Compound & Symmetry & System & Theory & Remark & Result & measured \\
\hline
CuAu2Te4 & C2/m & Se substituting for Te (7-fold site), 1 in 16 & r2SCAN meta-GGA & - & density of states within about 0.4 eV of the Fermi level 0.463 states/eV per atom & - \\
Ti3V2Mo & Cmmm & - & HSE06 hybrid DFT & not the ground state; doubtful & formation energy 0.09 eV per atom & - \\
CsLiMgS2 & I-4m2 & (100) surface, d_slab = 6.2 Å & GGA-PBEsol & - & calculated smallest direct gap 1.685 eV & - \\
SrCa4Au2 & - & film, in (001) orientation,, around 8 Å in thickness, indices relative to the ordered structure's axes, outermost Ca exchanged for Ba & MS-PBEl & - & density of states within about 0.2 eV of the Fermi level 0.807 states/eV per atom & - \\
LaNi4Si2 & I4/mcm & (101) surface, d_slab = 10.3 Å & r2SCAN meta-GGA & - & work function 3.32 eV & - \\
Rh2Al5 & P63/mmc & Mg-for-Al substitution (MgAl) (next to 8 Al and 4 Rh), 1 in every 20 substituted & HSE06 hybrid DFT & - & density of states within about 0.4 eV of the Fermi level 0.186 states/eV per atom & - \\
Nb13Au3 & Pmmm & neutral vacancy on the Au sublattice (VAu) (site 1 of 2), 32-atom simulation cell, Nb-rich chemical potentials & DFT-LDA & doubtful: it includes the strain energy of another functional's geometry & formation energy 3.65 eV & - \\
ZrS3 & P21/m & Fe-for-S substitution (FeS) (site 1 of 3), dopant: Fe, 2.78% & r²SCAN+rVV10 & - & calculated widest gap near the Fermi level 0.674 eV; calculated gap between filled and empty levels 0.674 eV & undoped ZrS3 (ZrSe3 type, P21/m): optical gap 2.2 eV (optical absorption) \\